Simulation summary

PBE predicts that Ba1 Hf2 O6 Pb1 (P4/mmm, No. 123) (-1.6% biaxial strain in the (001) plane) has an average volume per atom of 14 A^3/atom.